Calculations on an O atom (neighbours Zn at 1.90 Å (which has 4 O), Zn at 1.98 Å (4 O), Zn at 2.01 Å (4 O), Zn at 2.04 Å (4 O); 2.97 Å from the defect) at an O vacancy holding one H (charge +1; as H on metal; the missing O was bonded to 2 In and 2 Zn; nearest metals In at 1.9 Å, In at 2.4 Å, Zn at 2.8 Å, Zn at 2.8 Å and Zn at 3.0 Å) in a-InGaZnO₄ obtained at a quenching rate of 270 K ps⁻¹ with DFT (r2SCAN) (remark: not checked against measurements; a learned potential made the glass; without the cell's charged background, about 0.2 eV higher per unit of positive charge; with the core hole its sign may differ) yield an O 1s binding energy shift without final-state effects, relative to the O average in the defect-free film of 0.83 eV and an initial-state chemical shift of the O 1s XPS binding energy from the same atom's defect-free value of 0.55 eV.